{"compound": "Mg2PbN", "space_group": "P63/mmc", "method": "DFT (r2SCAN)", "theoretical density [g/cm³]": 6.37, "E_compound − E_competing phases [meV atom⁻¹]": 52, "cohesion energy [eV per atom]": 3.31, "N(EF) [per eV per atom]": 0.31}
{"compound": "monoclinic Ba2O16Te7", "space_group": "C2, #5", "system": "(001)-oriented surface", "method": "DFT (r2SCAN)", "γ_surf [J m⁻²]": 0.49}
{"compound": "cubic BLi", "space_group": "Fd-3m, #227", "method": "DFT (r2SCAN)", "K0 [GPa]": 127, "experimental value": "BLi (P63/mmc): bulk modulus = 48 GPa"}
{"compound": "triclinic AsBiO3", "space_group": "P-1, #2", "system": "(010)-oriented surface", "method": "r²SCAN+D4", "E_vac − E_VBM [eV]": 5.37}
{"compound": "Rb2Si2O5", "space_group": "I41/a", "system": "temperature: 300", "method": "Boltzmann equation in PET-MAD, on a structure that the potential relaxed and DFT didn't", "ratio of coherences' conductivity κC to total lattice thermal conductivity at 300 K (Boltzmann equation, machine-learned force field) [%]": 22.06, "4ph share of the total scattering rate of heat-carrying phonons at 300 K (phonon BTE with an ML potential) [%]": 12.0, "phonon mean free path at 50% cumulative lattice thermal conductivity at 300 K (BTE, machine-learning potential) [nm]": 9.1, "lattice thermal conductivity along the a axis at 300 K from the Boltzmann transport equation with a machine learning interatomic potential [W m⁻¹ K⁻¹]": 0.98, "MLIP-based phonon thermal conductivity in the b direction at 300 K from Boltzmann transport theory [W m⁻¹ K⁻¹]": 0.98, "κph ∥ c (300 K, BTE, ML potential) [W m⁻¹ K⁻¹]": 0.72}
{"compound": "monoclinic Br5Sn2Tl", "space_group": "P2_1/c, #14", "method": "r²SCAN+rVV10", "G [GPa]": 10, "Young's modulus of elasticity [GPa]": 25}
{"compound": "tetragonal BeGa2GeN4", "space_group": "I-42m, #121", "method": "r²SCAN+rVV10", "average sound velocity vm [km s⁻¹]": 5.23, "maximum speed of sound in any direction [km s⁻¹]": 8.84, "minimum sound velocity over all directions [km s⁻¹]": 3.72, "longitudinal acoustic impedance of the polycrystalline aggregate [MRayl]": 45.9, "minimum lattice thermal conductivity at 300 K (Cahill model) [W m⁻¹ K⁻¹]": 1.52}
{"compound": "monoclinic ordered Dy5Se5.5S1.5", "space_group": "P2/m, #10", "method": "r²SCAN+rVV10", "remark": "4f moments left out", "net magnetic moment μ [Bohr magnetons per atom]": 0.00}
{"compound": "PbGeTeSe", "space_group": "Pmn21", "method": "r²SCAN+rVV10", "ΔEf [eV per atom]": -0.32}
{"compound": "orthorhombic F4FeMg", "space_group": "Cmmm, #65", "system": "temperature: 300", "method": "Boltzmann equation in r²SCAN+U", "remark": "without scattering by spins", "κl,avg at T = 300 K from r²SCAN+U [W m⁻¹ K⁻¹]": 9.70, "lowest directional κL at 300 K (r2SCAN+U, phonon BTE) [W m⁻¹ K⁻¹]": 8.14, "ratio of κph along the most conductive direction to that along the least conductive (300 K, Boltzmann equation, r²SCAN+U)": 1.46}
{"compound": "tetragonal BCuS4Sr", "space_group": "I-4, #82", "method": "DFT (r2SCAN)", "average volume per atom [Å³ per atom]": 20.0}
{"compound": "rhombohedral Ca2N4OSrZn4", "space_group": "R3m, #160", "system": "(11-20)-oriented surface", "method": "DFT (r2SCAN)", "γ_surf [J m⁻²]": 1.41}
{"compound": "LiVO3", "space_group": "R3c", "method": "DFT (PBEsol)", "algebraically smallest principal piezoelectric strain constant under a polar-axis field [pC/N]": 0.1, "maximum thickness-shear mode (TSM) coupling k² [%]": 68.2, "maximum e31,f [C m⁻²]": 6.02, "max. harvester FoM e31,f²/ε [GPa]": 70.5}
{"compound": "Cu2In3Ga", "space_group": "P-4m2", "method": "r²SCAN, from the Fermi surface", "mean plasma frequency [eV]": 8.01}
{"compound": "rhombohedral Ga12La12O48SbSc7", "space_group": "R-3, #148", "method": "DFT (r2SCAN)", "average volume per atom [Å³ per atom]": 13.4}
{"compound": "tetragonal BeTe2Zn", "space_group": "P-4m2, #115", "system": "temperature: 300", "method": "r²SCAN+rVV10", "lattice thermal conductivity along the c axis at 300 K (BTE, r2SCAN) [W m⁻¹ K⁻¹]": 18.89}